Simulation summary

With r2SCAN shifted to the HSE06 gap, we obtain for K2HgSnO4 (space group C2, no. 5) an absorption threshold for vertical transitions at α = 1 μm⁻¹ of 3.33 eV, a theoretical absorption onset energy minus bandgap of 0.61 eV, an absorption threshold for vertical transitions at α = 10 μm⁻¹ of 4.02 eV, an α at 589 nm (direct transitions only) of 0.00 per μm and an ideal solar cell efficiency for a 0.5 μm thick absorber with direct absorption only of 1.6 %.
Calculations on C4H2N3O4Rb (space group P2_1/c, no. 14) with r2SCAN+rVV10 shifted to the HSE06 gap yield an absorption threshold for vertical transitions at α = 1 μm⁻¹ of 5.16 eV, a theoretical absorption onset energy minus bandgap of 0.15 eV, an absorption threshold for vertical transitions at α = 10 μm⁻¹ of 5.31 eV, an α at 589 nm (direct transitions only) of 0.00 per μm and an ideal solar cell efficiency for a 0.5 μm thick absorber with direct absorption only of 0.0 %.
With r2SCAN shifted to the HSE06 gap, we obtain for Na4Er3BiS8 (space group R-3m, no. 166) (remark: 4f levels left out) an absorption threshold for vertical transitions at α = 1 μm⁻¹ of 3.68 eV, a theoretical absorption onset energy minus bandgap of 0.48 eV, an absorption threshold for vertical transitions at α = 10 μm⁻¹ of 3.95 eV, an α at 589 nm (direct transitions only) of 0.00 per μm and an ideal solar cell efficiency for a 0.5 μm thick absorber with direct absorption only of 0.6 %.
Calculations on CsAcNb2O7 (space group P4/mmm, no. 123) with r2SCAN shifted to the HSE06 gap yield an absorption threshold for vertical transitions at α = 1 μm⁻¹ of 4.34 eV, a theoretical absorption onset energy minus bandgap of 1.22 eV, an absorption threshold for vertical transitions at α = 10 μm⁻¹ of 5.09 eV, an α at 589 nm (direct transitions only) of 0.00 per μm and an ideal solar cell efficiency for a 0.5 μm thick absorber with direct absorption only of 0.4 %.
With r2SCAN shifted to the HSE06 gap, we obtain for K2Zn(NH2)4 (potassium amidozincate) (space group P2_1/c, no. 14) an absorption threshold for vertical transitions at α = 1 μm⁻¹ of 3.78 eV, a theoretical absorption onset energy minus bandgap of 0.05 eV, an absorption threshold for vertical transitions at α = 10 μm⁻¹ of 5.79 eV, an α at 589 nm (direct transitions only) of 0.00 per μm and an ideal solar cell efficiency for a 0.5 μm thick absorber with direct absorption only of 0.3 %.
Calculations on C6H9ClN2 (space group P-1, no. 2) with r2SCAN+rVV10 shifted to the HSE06 gap yield an absorption threshold for vertical transitions at α = 1 μm⁻¹ of 5.05 eV, a theoretical absorption onset energy minus bandgap of 0.20 eV, an absorption threshold for vertical transitions at α = 10 μm⁻¹ of 5.15 eV, an α at 589 nm (direct transitions only) of 0.00 per μm and an ideal solar cell efficiency for a 0.5 μm thick absorber with direct absorption only of 0.0 %.
Calculations on Rb2CdNp3O12 (space group C2/c, no. 15) with r2SCAN shifted to the HSE06 gap yield an absorption threshold for vertical transitions at α = 1 μm⁻¹ of 2.94 eV, a theoretical absorption onset energy minus bandgap of 0.04 eV, an absorption threshold for vertical transitions at α = 10 μm⁻¹ of 4.29 eV, an α at 589 nm (direct transitions only) of 0.00 per μm and an ideal solar cell efficiency for a 0.5 μm thick absorber with direct absorption only of 1.4 %.
With r2SCAN+rVV10 shifted to the HSE06 gap, we obtain for TlIn2NpI6 (space group R3) an absorption threshold for vertical transitions at α = 1 μm⁻¹ of 3.23 eV, a theoretical absorption onset energy minus bandgap of 0.35 eV, an absorption threshold for vertical transitions at α = 10 μm⁻¹ of 3.90 eV, an α at 589 nm (direct transitions only) of 0.00 per μm and an ideal solar cell efficiency for a 0.5 μm thick absorber with direct absorption only of 1.6 %.
With r2SCAN+rVV10 shifted to the HSE06 gap, we obtain for Rb3AsCl6 (space group P21/c) an absorption threshold for vertical transitions at α = 1 μm⁻¹ of 4.49 eV, a theoretical absorption onset energy minus bandgap of 0.05 eV, an absorption threshold for vertical transitions at α = 10 μm⁻¹ of 4.58 eV, an α at 589 nm (direct transitions only) of 0.00 per μm and an ideal solar cell efficiency for a 0.5 μm thick absorber with direct absorption only of 0.0 %.
With r2SCAN shifted to the HSE06 gap, we obtain for Li4MgPoO6 (space group C2, no. 5) an absorption threshold for vertical transitions at α = 1 μm⁻¹ of 3.67 eV, a theoretical absorption onset energy minus bandgap of 0.21 eV, an absorption threshold for vertical transitions at α = 10 μm⁻¹ of 3.96 eV, an α at 589 nm (direct transitions only) of 0.00 per μm and an ideal solar cell efficiency for a 0.5 μm thick absorber with direct absorption only of 0.6 %.
Calculations on C16H36I8N4O4Pb3 (space group P-1, no. 2) with r2SCAN shifted to the HSE06 gap with spin–orbit coupling yield an absorption threshold for vertical transitions at α = 1 μm⁻¹ of 3.15 eV, a theoretical absorption onset energy minus bandgap of 0.03 eV, an absorption threshold for vertical transitions at α = 10 μm⁻¹ of 3.19 eV, an α at 589 nm (direct transitions only) of 0.00 per μm and an ideal solar cell efficiency for a 0.5 μm thick absorber with direct absorption only of 3.1 %.
With r2SCAN+rVV10 shifted to the HSE06 gap, we obtain for Rb2ThBr4F2 (space group C2/m, no. 12) an absorption threshold for vertical transitions at α = 1 μm⁻¹ of 5.57 eV, a theoretical absorption onset energy minus bandgap of 0.47 eV, an absorption threshold for vertical transitions at α = 10 μm⁻¹ of 5.88 eV, an α at 589 nm (direct transitions only) of 0.00 per μm and an ideal solar cell efficiency for a 0.5 μm thick absorber with direct absorption only of 0.0 %.
With r2SCAN+rVV10 shifted to the HSE06 gap, we obtain for K2Sn3Cl8 (space group C2/m, no. 12) an absorption threshold for vertical transitions at α = 1 μm⁻¹ of 3.85 eV, a theoretical absorption onset energy minus bandgap of 0.10 eV, an absorption threshold for vertical transitions at α = 10 μm⁻¹ of 4.19 eV, an α at 589 nm (direct transitions only) of 0.00 per μm and an ideal solar cell efficiency for a 0.5 μm thick absorber with direct absorption only of 0.2 %.
With r2SCAN shifted to the HSE06 gap, we obtain for Li2ZnSnO4 (space group Pc, no. 7) an absorption threshold for vertical transitions at α = 1 μm⁻¹ of 3.70 eV, a theoretical absorption onset energy minus bandgap of 0.01 eV, an absorption threshold for vertical transitions at α = 10 μm⁻¹ of 4.15 eV, an α at 589 nm (direct transitions only) of 0.00 per μm and an ideal solar cell efficiency for a 0.5 μm thick absorber with direct absorption only of 0.5 %.
With r2SCAN shifted to the HSE06 gap with spin–orbit coupling, we obtain for K2Bi(IO3)5 (space group Aem2, no. 39) an absorption threshold for vertical transitions at α = 1 μm⁻¹ of 4.08 eV, a theoretical absorption onset energy minus bandgap of 0.12 eV, an absorption threshold for vertical transitions at α = 10 μm⁻¹ of 4.39 eV, an α at 589 nm (direct transitions only) of 0.00 per μm and an ideal solar cell efficiency for a 0.5 μm thick absorber with direct absorption only of 0.0 %.
Calculations on Ni2Ge3O8 (space group C2/m, no. 12) with r2SCAN+U shifted to the HSE06 gap yield an absorption threshold for vertical transitions at α = 1 μm⁻¹ of 4.58 eV, a theoretical absorption onset energy minus bandgap of 0.40 eV, an absorption threshold for vertical transitions at α = 10 μm⁻¹ of 5.41 eV, an α at 589 nm (direct transitions only) of 0.00 per μm and an ideal solar cell efficiency for a 0.5 μm thick absorber with direct absorption only of 0.0 %.